DFT results

compound	space group	functional	bulk modulus [GPa]
Mn4CoPd2Ni	I4/mmm	PBEsol	170
tetragonal Sc-Ti-Ni-Pd compound Sc₂Ti₂Ni₇Pd₅	I4̄2m	MACE-MPA-0 (machine-learned potential)	160
Ti2CuAl3	P63/mmc	PET-OMat-S (machine-learned potential)	117
rhombohedral MgPb₃S₂Se₂	R3̄m	PET-OMat-S (machine-learned potential)	52
orthorhombic BaSr₂CaS₄ (barium strontium calcium sulfide)	Cmmm	WC	54
tetragonal Y₄Ni₆TlInGe₈	I4̄2m	PET-OMat-S (machine-learned potential)	98
rhombohedral GaAl₄AsSb₄	R3m	PET-OMat-S (machine-learned potential)	49
monoclinic Li₂In₄Bi₂Se₃S	C2	PBEsol	33
trigonal MgSnCoF₆ (magnesium tin cobalt fluoride)	P312	PBEsol	75
rhombohedral Cr₂Pd₂C (chromium palladium carbide)	R3̄m	PBEsol	231
tetragonal Sr-La compound SrLa₄	I4/mmm	PBEsol	22
tetragonal Hf₄TiMoSi₄ (hafnium titanium molybdenum silicide)	P4/m	PET-OMat-S (machine-learned potential)	159
AlIn4GaSe6	Cm	PET-OMAD-S+D3(BJ) (machine-learned potential)	36
tetragonal Mg-Y-In compound MgY₄In₃	I4/mmm	PET-MAD-S 1.6 (machine-learned potential)	53
hexagonal Cu-Ag compound Cu₇Ag	P6̄m2	SevenNet-0 (machine-learned potential)	136
hexagonal CdSnS₂ (cadmium tin sulfide)	P6₃mc	PET-MAD-S 1.6 (machine-learned potential)	33
tetragonal ZrNiSi (zirconium nickel silicide)	P4/nmm	PBEsol	169
VIrRhCo	P2/m	SevenNet-l3i5 (machine-learned potential)	244
orthorhombic Ti-Ta-W compound Ti₃TaW₄	Cmm2	EAM (force field)	191
tetragonal Mg-Ti-Sn compound MgTi₂Sn	P4/mmm	HSE06	99
orthorhombic MgZr₃Ir₂NiGa₂	Amm2	SevenNet-0 (machine-learned potential)	120
cubic Ti-Ir-Co compound TiIrCo₄	F4̄3m	MACE-MPA-0 (machine-learned potential)	209
Sc2GaAlO6	R-3	SevenNet-0 (machine-learned potential)	161
monoclinic W₂Mo₃S₄Se₆	Cm	PET-OMat-S+D3(BJ) (machine-learned potential)	56